Li5PS (space group No. 123) was studied in vdW-DF3-opt2, where its electron effective mass m* equals 0.51 m_e.